According to scalar-relativistic CCSD(T), an isolated system of one neutral chromium atom and one neutral hafnium atom (lowest electronic state found, head-on collision, vs. center-of-mass energy) (remark: not checked against measurements; lacks spin-orbit coupling, which matters here; less sure, as one determinant describes the pair poorly) has a r<sub>min</sub> at 1 eV of 1.731 angstrom, a r<sub>min</sub> at 3 eV of 1.622 angstrom and a r<sub>min</sub> at 10 eV of 1.447 angstrom.
According to scalar-relativistic CCSD(T), an isolated system of one neutral antimony atom and one neutral bismuth atom (lowest electronic state found, head-on collision, vs. center-of-mass energy) (remark: not checked against measurements; lacks spin-orbit coupling, which matters here) has a r<sub>min</sub> at 1 eV of 2.085 angstrom, a r<sub>min</sub> at 3 eV of 2.001 angstrom, a r<sub>min</sub> at 10 eV of 1.825 angstrom, a r<sub>min</sub> at 30 eV of 1.593 angstrom and a r<sub>min</sub> at 100 eV of 1.305 angstrom.
According to scalar-relativistic r2SCAN, an isolated system of one neutral zinc atom and one neutral lanthanum atom (lowest electronic state found, head-on collision, vs. center-of-mass energy) (remark: not checked against measurements; r2SCAN's free La atom has a configuration that isn't the lowest in CCSD(T)) has a r<sub>min</sub> at 1 eV of 2.219 angstrom, a r<sub>min</sub> at 3 eV of 2.013 angstrom, a r<sub>min</sub> at 10 eV of 1.711 angstrom, a r<sub>min</sub> at 30 eV of 1.424 angstrom and a r<sub>min</sub> at 100 eV of 1.121 angstrom.
At the scalar-relativistic PBE0 level, an isolated system of one neutral phosphorus atom and one neutral chromium atom (lowest electronic state found, head-on collision, vs. center-of-mass energy) (remark: not checked against measurements) shows a r<sub>min</sub> at 1000 eV of 0.4537 angstrom and a r<sub>min</sub> at 3000 eV of 0.2985 angstrom.
At the scalar-relativistic LDA level, an isolated pair of neutral F and S atoms (lowest electronic state found, head-on collision, by centre-of-mass energy) (remark: not checked against measurements) shows a r<sub>min</sub> at 1000 eV of 0.3422 angstrom and a r<sub>min</sub> at 3000 eV of 0.2099 angstrom.
According to scalar-relativistic ωB97M-V, an isolated system of one neutral aluminum atom and one neutral zinc atom (lowest electronic state found, head-on collision, vs. center-of-mass energy) (remark: not checked against measurements) has a r<sub>min</sub> at 1000 eV of 0.4569 angstrom and a r<sub>min</sub> at 3000 eV of 0.3034 angstrom.
According to scalar-relativistic CCSD(T), an isolated system of one neutral titanium atom and one neutral platinum atom (lowest electronic state found, head-on collision, vs. center-of-mass energy) (remark: not checked against measurements; lacks spin-orbit coupling, which matters here) has a r<sub>min</sub> at 1 eV of 1.640 angstrom, a r<sub>min</sub> at 3 eV of 1.588 angstrom, a r<sub>min</sub> at 10 eV of 1.469 angstrom, a r<sub>min</sub> at 30 eV of 1.301 angstrom and a r<sub>min</sub> at 100 eV of 1.069 angstrom.
At the scalar-relativistic CCSD(T) level, an isolated system of one neutral magnesium atom and one neutral bromine atom (lowest electronic state found, head-on collision, vs. center-of-mass energy) (remark: not checked against measurements) shows a r<sub>min</sub> at 1 eV of 1.773 angstrom, a r<sub>min</sub> at 3 eV of 1.684 angstrom, a r<sub>min</sub> at 10 eV of 1.500 angstrom, a r<sub>min</sub> at 30 eV of 1.250 angstrom, a r<sub>min</sub> at 100 eV of 0.931 angstrom and a r<sub>min</sub> at 1000 eV of 0.4749 angstrom.